First-principles data

FeZn2Al in I4/mmm by r²SCAN → second-order elastic constant C11 152 GPa, second-order elastic constant C12 106 GPa, second-order elastic constant C13 89.7 GPa, second-order elastic constant C33 205 GPa, second-order elastic constant C44 92.8 GPa, second-order elastic constant C66 105 GPa